formula  system  functional  remark  result
near-interfacial N_Si defect with H incorporated in Si3N4-on-Si(001)  z = 2.1 Å into Si, with z = 0 at interface 1  HISS  one site in one model; includes a wider rearrangement of the stack; its depth differs with its charge; not checked against measurements  binding energy with respect to atomic H (positive = exothermic binding), q = -1 → -1 3.08 eV
hydroxylated α-Al2O3(0001), with 15.3 bridging OH per nm²  band of the O-H stretch of OH bonded to two Al (one mode per cell) at the reacting site before the step O-SiMe3* + Al2Me6 → O-Al2Me5* + SiMe4 (earlier: SiMe3(NMe2) binds at O-H and loses NMe2 as HNMe2), 1.4 nm² cell  rev-vdW-DF2  -  d_avg of the bonds involved in the stretching mode 0.968 Å